Relaxed structures from a DFT study of MeOH adsorbed on Pt(111), with a quarter layer of O in fcc hollows (2×2)

They can include metastable forms and reference structures, such as a clean host or a free molecule. Learned potentials proposed many of the starting structures, and made any amorphous part.

A slab (CH4O5Pt64), relaxed in r2SCAN+rVV10 with the first 32 atoms held:
74
Lattice="11.1024 0 0 -5.5512 9.615 0 0 0 25" pbc="T T F"
Pt 0 1.603 5
Pt 2.776 1.603 5
Pt 5.551 1.603 5
Pt 8.327 1.603 5
Pt -1.388 4.006 5
Pt 1.388 4.006 5
Pt 4.163 4.006 5
Pt 6.939 4.006 5
Pt -2.776 6.41 5
Pt 0 6.41 5
Pt 2.776 6.41 5
Pt 5.551 6.41 5
Pt -4.163 8.814 5
Pt -1.388 8.814 5
Pt 1.388 8.814 5
Pt 4.163 8.814 5
Pt 1.388 0.801 7.266
Pt 4.163 0.801 7.266
Pt 6.939 0.801 7.266
Pt 9.715 0.801 7.266
Pt 0 3.205 7.266
Pt 2.776 3.205 7.266
Pt 5.551 3.205 7.266
Pt 8.327 3.205 7.266
Pt -1.388 5.609 7.266
Pt 1.388 5.609 7.266
Pt 4.163 5.609 7.266
Pt 6.939 5.609 7.266
Pt -2.776 8.012 7.266
Pt 0 8.012 7.266
Pt 2.776 8.012 7.266
Pt 5.551 8.012 7.266
Pt -1.343 2.388 9.515
Pt 4.203 2.377 9.499
Pt -2.737 4.787 9.509
Pt 0.032 4.776 9.521
Pt 2.805 4.79 9.505
Pt 5.592 4.789 9.489
Pt -4.122 7.186 9.494
Pt 1.434 7.179 9.493
Pt -5.517 9.599 9.507
Pt -2.731 9.593 9.5
Pt 0.036 9.593 9.507
Pt 2.827 9.59 9.492
Pt 1.436 2.376 9.622
Pt 6.978 2.37 9.612
Pt -1.338 7.193 9.618
Pt 4.214 7.187 9.625
Pt 4.226 3.974 11.733
Pt -4.098 8.778 11.739
Pt 1.457 8.776 11.732
Pt 8.328 1.581 11.832
Pt 6.979 3.909 11.822
Pt -1.318 3.972 11.798
Pt -2.667 6.422 11.84
Pt 0.023 6.423 11.842
Pt 0.116 1.594 11.872
Pt 2.79 1.596 11.855
Pt 5.653 1.596 11.865
Pt 1.461 3.914 11.867
Pt 2.897 6.413 11.864
Pt 5.571 6.403 11.856
Pt -1.33 8.73 11.871
Pt 4.227 8.723 11.87
O 4.226 0.769 13.014
O 9.771 0.772 12.999
O 1.462 5.583 12.999
O 7.03 5.552 13.011
O -1.676 3.959 14.05
H -2.478 4.497 14.142
H 0.214 3.839 14.799
H -0.443 5.491 14.779
C -0.674 4.442 14.968
H -1.035 4.3 15.987

A slab (CH4O5Pt64), relaxed in r2SCAN+rVV10 with the first 32 atoms held:
74
Lattice="11.1024 0 0 -5.5512 9.615 0 0 0 25" pbc="T T F"
Pt 0 1.603 5
Pt 2.776 1.603 5
Pt 5.551 1.603 5
Pt 8.327 1.603 5
Pt -1.388 4.006 5
Pt 1.388 4.006 5
Pt 4.163 4.006 5
Pt 6.939 4.006 5
Pt -2.776 6.41 5
Pt 0 6.41 5
Pt 2.776 6.41 5
Pt 5.551 6.41 5
Pt -4.163 8.814 5
Pt -1.388 8.814 5
Pt 1.388 8.814 5
Pt 4.163 8.814 5
Pt 1.388 0.801 7.266
Pt 4.163 0.801 7.266
Pt 6.939 0.801 7.266
Pt 9.715 0.801 7.266
Pt 0 3.205 7.266
Pt 2.776 3.205 7.266
Pt 5.551 3.205 7.266
Pt 8.327 3.205 7.266
Pt -1.388 5.609 7.266
Pt 1.388 5.609 7.266
Pt 4.163 5.609 7.266
Pt 6.939 5.609 7.266
Pt -2.776 8.012 7.266
Pt 0 8.012 7.266
Pt 2.776 8.012 7.266
Pt 5.551 8.012 7.266
Pt -1.356 2.374 9.492
Pt 4.206 2.375 9.489
Pt -2.753 4.787 9.503
Pt 0.037 4.784 9.498
Pt 2.807 4.789 9.507
Pt 5.596 4.788 9.496
Pt -4.125 7.2 9.521
Pt 1.428 7.183 9.5
Pt -5.514 9.588 9.522
Pt -2.74 9.587 9.5
Pt 0.032 9.594 9.503
Pt 2.819 9.59 9.497
Pt 1.424 2.386 9.612
Pt 6.976 2.372 9.625
Pt -1.343 7.178 9.619
Pt 4.202 7.182 9.624
Pt -1.339 3.965 11.733
Pt 4.221 3.966 11.732
Pt 1.444 8.774 11.738
Pt 0.089 1.613 11.846
Pt 2.779 1.613 11.808
Pt -1.327 8.714 11.84
Pt -4.106 8.767 11.798
Pt 5.645 1.591 11.871
Pt 8.327 1.588 11.854
Pt 1.434 3.921 11.864
Pt 6.984 3.897 11.867
Pt -2.667 6.386 11.86
Pt 0.009 6.397 11.852
Pt 2.873 6.403 11.874
Pt 5.545 6.389 11.851
Pt 4.203 8.716 11.869
O 4.181 0.752 13.009
O 9.775 0.764 13
O 1.439 5.571 13.015
O 6.993 5.556 13.001
O -3.957 9.091 14.047
H -3.062 9.445 14.165
H -3.445 7.208 14.819
H 5.931 7.631 14.78
C -4.17 8.006 14.975
H -4.109 8.398 15.991

A slab (CH4O5Pt64), relaxed in r2SCAN+rVV10 with the first 32 atoms held:
74
Lattice="11.1024 0 0 -5.5512 9.615 0 0 0 25" pbc="T T F"
Pt 0 1.603 5
Pt 2.776 1.603 5
Pt 5.551 1.603 5
Pt 8.327 1.603 5
Pt -1.388 4.006 5
Pt 1.388 4.006 5
Pt 4.163 4.006 5
Pt 6.939 4.006 5
Pt -2.776 6.41 5
Pt 0 6.41 5
Pt 2.776 6.41 5
Pt 5.551 6.41 5
Pt -4.163 8.814 5
Pt -1.388 8.814 5
Pt 1.388 8.814 5
Pt 4.163 8.814 5
Pt 1.388 0.801 7.266
Pt 4.163 0.801 7.266
Pt 6.939 0.801 7.266
Pt 9.715 0.801 7.266
Pt 0 3.205 7.266
Pt 2.776 3.205 7.266
Pt 5.551 3.205 7.266
Pt 8.327 3.205 7.266
Pt -1.388 5.609 7.266
Pt 1.388 5.609 7.266
Pt 4.163 5.609 7.266
Pt 6.939 5.609 7.266
Pt -2.776 8.012 7.266
Pt 0 8.012 7.266
Pt 2.776 8.012 7.266
Pt 5.551 8.012 7.266
Pt -1.353 2.377 9.498
Pt 4.202 2.375 9.495
Pt -2.746 4.791 9.508
Pt 0.041 4.788 9.492
Pt 2.805 4.787 9.498
Pt 5.594 4.786 9.499
Pt -4.124 7.191 9.498
Pt 1.425 7.194 9.5
Pt -5.522 9.606 9.502
Pt -2.734 9.602 9.492
Pt 0.043 9.593 9.529
Pt 2.805 9.591 9.515
Pt 1.424 2.388 9.624
Pt 6.981 2.385 9.623
Pt -1.355 7.189 9.618
Pt 4.214 7.188 9.613
Pt -1.332 3.978 11.736
Pt 4.219 3.976 11.733
Pt -4.108 8.791 11.733
Pt 2.77 1.613 11.846
Pt -0.01 6.406 11.823
Pt 2.89 6.401 11.822
Pt 5.564 6.409 11.848
Pt 4.232 8.731 11.849
Pt 1.444 8.786 11.799
Pt 0.099 1.615 11.873
Pt 5.647 1.621 11.865
Pt 8.333 1.613 11.856
Pt 1.434 3.93 11.872
Pt 6.989 3.924 11.873
Pt -2.683 6.412 11.869
Pt -1.36 8.732 11.855
O 4.205 0.781 12.998
O 9.768 0.767 13.001
O 1.445 5.619 13.01
O 6.991 5.582 13.014
H 1.547 7.518 14.143
O 1.615 8.481 14.053
H 6.327 0.565 14.8
H -0.329 8.787 14.779
C 0.695 9.11 14.969
H 0.997 8.867 15.989

A slab (CH4O5Pt64), relaxed in r2SCAN+rVV10 with the first 32 atoms held:
74
Lattice="11.1024 0 0 -5.5512 9.615 0 0 0 25" pbc="T T F"
Pt 0 1.603 5
Pt 2.776 1.603 5
Pt 5.551 1.603 5
Pt 8.327 1.603 5
Pt -1.388 4.006 5
Pt 1.388 4.006 5
Pt 4.163 4.006 5
Pt 6.939 4.006 5
Pt -2.776 6.41 5
Pt 0 6.41 5
Pt 2.776 6.41 5
Pt 5.551 6.41 5
Pt -4.163 8.814 5
Pt -1.388 8.814 5
Pt 1.388 8.814 5
Pt 4.163 8.814 5
Pt 1.388 0.801 7.266
Pt 4.163 0.801 7.266
Pt 6.939 0.801 7.266
Pt 9.715 0.801 7.266
Pt 0 3.205 7.266
Pt 2.776 3.205 7.266
Pt 5.551 3.205 7.266
Pt 8.327 3.205 7.266
Pt -1.388 5.609 7.266
Pt 1.388 5.609 7.266
Pt 4.163 5.609 7.266
Pt 6.939 5.609 7.266
Pt -2.776 8.012 7.266
Pt 0 8.012 7.266
Pt 2.776 8.012 7.266
Pt 5.551 8.012 7.266
Pt -1.347 2.375 9.5
Pt 4.206 2.392 9.522
Pt -2.746 4.785 9.507
Pt 0.042 4.784 9.493
Pt 2.813 4.784 9.509
Pt 5.586 4.776 9.515
Pt -4.117 7.179 9.492
Pt 1.423 7.185 9.489
Pt -5.515 9.594 9.507
Pt -2.725 9.591 9.493
Pt 0.029 9.598 9.505
Pt 2.818 9.594 9.499
Pt 1.428 2.37 9.618
Pt 6.986 2.376 9.623
Pt -1.342 7.179 9.624
Pt 4.212 7.194 9.612
Pt -1.326 3.967 11.738
Pt -4.097 8.772 11.732
Pt 1.447 8.775 11.733
Pt 2.775 1.575 11.841
Pt 1.431 3.906 11.839
Pt 4.226 3.962 11.799
Pt 2.879 6.424 11.822
Pt 5.569 6.419 11.833
Pt 0.101 1.594 11.87
Pt 5.667 1.586 11.868
Pt 8.339 1.594 11.856
Pt 7.003 3.909 11.872
Pt -2.666 6.4 11.87
Pt 0.014 6.396 11.856
Pt -1.33 8.707 11.864
Pt 4.219 8.729 11.865
O 4.222 0.75 12.999
O 9.773 0.763 13.014
O 1.482 5.558 13.011
O 6.991 5.574 13
O 4.05 4.277 14.053
H 3.199 4.734 14.134
H 3.258 2.469 14.759
H 5.025 2.658 14.812
C 4.074 3.161 14.967
H 4.012 3.543 15.986

A slab (CH4O5Pt64), relaxed in rev-vdW-DF2 with the first 32 atoms held:
74
Lattice="11.1835 0 0 -5.5917 9.6852 0 0 0 25.1825" pbc="T T F"
Pt 0 1.615 5.036
Pt 2.796 1.615 5.036
Pt 5.591 1.615 5.036
Pt 8.388 1.615 5.036
Pt -1.398 4.035 5.036
Pt 1.398 4.035 5.036
Pt 4.193 4.035 5.036
Pt 6.99 4.035 5.036
Pt -2.796 6.457 5.036
Pt 0 6.457 5.036
Pt 2.796 6.457 5.036
Pt 5.592 6.457 5.036
Pt -4.193 8.878 5.036
Pt -1.398 8.878 5.036
Pt 1.398 8.878 5.036
Pt 4.193 8.878 5.036
Pt 1.398 0.807 7.319
Pt 4.193 0.807 7.319
Pt 6.99 0.807 7.319
Pt 9.786 0.807 7.319
Pt 0 3.228 7.319
Pt 2.796 3.228 7.319
Pt 5.592 3.228 7.319
Pt 8.388 3.228 7.319
Pt -1.398 5.65 7.319
Pt 1.398 5.65 7.319
Pt 4.193 5.65 7.319
Pt 6.99 5.65 7.319
Pt -2.796 8.07 7.319
Pt 0 8.07 7.319
Pt 2.796 8.07 7.319
Pt 5.592 8.07 7.319
Pt -1.362 2.41 9.582
Pt 4.225 2.399 9.566
Pt -2.765 4.826 9.576
Pt 0.024 4.817 9.587
Pt 2.817 4.83 9.572
Pt 5.625 4.829 9.557
Pt -4.162 7.243 9.561
Pt 1.435 7.237 9.56
Pt -5.566 9.674 9.574
Pt -2.76 9.669 9.567
Pt 0.027 9.669 9.574
Pt 2.838 9.666 9.56
Pt 1.437 2.399 9.69
Pt 7.02 2.394 9.68
Pt 4.234 7.245 9.695
Pt -1.359 7.251 9.685
Pt 4.244 4.01 11.814
Pt -4.142 8.85 11.818
Pt 1.454 8.847 11.812
Pt 0.103 1.612 11.95
Pt 2.798 1.614 11.937
Pt 5.681 1.614 11.945
Pt 8.379 1.599 11.914
Pt 7.019 3.947 11.902
Pt -1.341 4.008 11.88
Pt 1.458 3.951 11.944
Pt -2.701 6.474 11.917
Pt 0.011 6.475 11.921
Pt 2.903 6.465 11.946
Pt 5.601 6.456 11.939
Pt -1.352 8.802 11.95
Pt 4.245 8.794 11.951
O 4.245 0.78 13.11
O 9.832 0.784 13.097
O 1.458 5.628 13.096
O 7.074 5.597 13.109
O -1.71 4.002 14.174
H -2.474 4.609 14.263
H -0.335 5.413 14.935
H 0.156 3.689 14.958
C -0.677 4.384 15.114
H -1.069 4.275 16.135

A slab (CH4O5Pt64), relaxed in vdW-DF2 with the first 32 atoms held:
74
Lattice="11.6431 0 0 -5.8215 10.0832 0 0 0 26.2175" pbc="T T F"
Pt 0 1.681 5.243
Pt 2.911 1.681 5.243
Pt 5.821 1.681 5.243
Pt 8.732 1.681 5.243
Pt -1.456 4.201 5.243
Pt 1.456 4.201 5.243
Pt 4.366 4.201 5.243
Pt 7.277 4.201 5.243
Pt -2.911 6.722 5.243
Pt 0 6.722 5.243
Pt 2.911 6.722 5.243
Pt 5.821 6.722 5.243
Pt -4.366 9.243 5.243
Pt -1.456 9.243 5.243
Pt 1.456 9.243 5.243
Pt 4.366 9.243 5.243
Pt 1.456 0.84 7.62
Pt 4.366 0.84 7.62
Pt 7.277 0.84 7.62
Pt 10.188 0.84 7.62
Pt 0 3.361 7.62
Pt 2.911 3.361 7.62
Pt 5.821 3.361 7.62
Pt 8.732 3.361 7.62
Pt -1.456 5.882 7.62
Pt 1.456 5.882 7.62
Pt 4.366 5.882 7.62
Pt 7.277 5.882 7.62
Pt -2.911 8.402 7.62
Pt 0 8.402 7.62
Pt 2.911 8.402 7.62
Pt 5.821 8.402 7.62
Pt -1.406 2.502 9.972
Pt 4.41 2.49 9.959
Pt -2.87 5.019 9.972
Pt 0.038 5.009 9.975
Pt 2.941 5.025 9.968
Pt 5.87 5.025 9.951
Pt -4.325 7.53 9.954
Pt 1.507 7.524 9.952
Pt -5.789 10.067 9.97
Pt -2.862 10.061 9.959
Pt 0.038 10.061 9.97
Pt 2.97 10.059 9.952
Pt 1.514 2.488 10.08
Pt 7.32 2.483 10.069
Pt -1.401 7.545 10.072
Pt 4.422 7.532 10.086
Pt -1.361 4.153 12.345
Pt 4.443 4.163 12.293
Pt -4.291 9.199 12.296
Pt 1.543 9.194 12.288
Pt 8.712 1.671 12.434
Pt 7.332 4.06 12.424
Pt -2.757 6.747 12.435
Pt 0 6.749 12.439
Pt 0.167 1.682 12.478
Pt 2.907 1.685 12.466
Pt 5.969 1.686 12.472
Pt 1.545 4.061 12.468
Pt 3.078 6.734 12.484
Pt 5.819 6.727 12.483
Pt -1.385 9.117 12.475
Pt 4.444 9.101 12.484
O 4.444 0.798 13.549
O 10.258 0.805 13.524
O 1.529 5.844 13.528
O 7.387 5.817 13.534
O -1.715 4.158 14.826
H -2.395 4.843 14.954
H 0.1 3.589 15.6
H -0.123 5.357 15.552
C -0.605 4.401 15.76
H -0.986 4.371 16.781

A slab (CH4O5Pt64), relaxed in RPBE with the first 32 atoms held:
74
Lattice="11.2922 0 0 -5.6461 9.7794 0 0 0 25.4275" pbc="T T F"
Pt 0 1.63 5.085
Pt 2.824 1.63 5.085
Pt 5.646 1.63 5.085
Pt 8.469 1.63 5.085
Pt -1.412 4.074 5.085
Pt 1.412 4.074 5.085
Pt 4.234 4.074 5.085
Pt 7.058 4.074 5.085
Pt -2.824 6.52 5.085
Pt 0 6.52 5.085
Pt 2.823 6.52 5.085
Pt 5.646 6.52 5.085
Pt -4.234 8.965 5.085
Pt -1.412 8.965 5.085
Pt 1.412 8.965 5.085
Pt 4.234 8.965 5.085
Pt 1.412 0.815 7.39
Pt 4.234 0.815 7.39
Pt 7.058 0.815 7.39
Pt 9.881 0.815 7.39
Pt 0 3.26 7.39
Pt 2.823 3.26 7.39
Pt 5.646 3.26 7.39
Pt 8.469 3.26 7.39
Pt -1.412 5.705 7.39
Pt 1.412 5.705 7.39
Pt 4.234 5.705 7.39
Pt 7.058 5.705 7.39
Pt -2.824 8.149 7.39
Pt 0 8.149 7.39
Pt 2.823 8.149 7.39
Pt 5.646 8.149 7.39
Pt -1.377 2.43 9.667
Pt 4.267 2.422 9.656
Pt -2.792 4.872 9.67
Pt 0.029 4.868 9.667
Pt 2.845 4.877 9.663
Pt 5.682 4.875 9.651
Pt -4.203 7.311 9.652
Pt 1.445 7.309 9.653
Pt -5.623 9.767 9.664
Pt -2.787 9.763 9.656
Pt 0.025 9.765 9.665
Pt 2.862 9.763 9.653
Pt 1.449 2.423 9.787
Pt 7.091 2.421 9.783
Pt -1.375 7.318 9.786
Pt 4.271 7.314 9.789
Pt 4.284 4.047 11.92
Pt -4.185 8.935 11.921
Pt 1.464 8.935 11.919
Pt 8.462 1.626 12.045
Pt -1.358 4.047 11.975
Pt 7.094 3.987 12.044
Pt 0.001 6.53 12.046
Pt 0.1 1.632 12.067
Pt 2.821 1.631 12.056
Pt 5.74 1.634 12.068
Pt 1.462 3.987 12.065
Pt -2.728 6.532 12.051
Pt 2.923 6.527 12.067
Pt 5.644 6.522 12.054
Pt -1.368 8.883 12.069
Pt 4.28 8.877 12.069
O 4.285 0.788 13.227
O 9.929 0.787 13.216
O 1.463 5.679 13.218
O 7.118 5.668 13.225
O -1.742 4.029 14.725
H -2.462 4.679 14.762
H -0.339 5.37 15.577
H 0.026 3.623 15.678
C -0.771 4.372 15.741
H -1.23 4.325 16.741
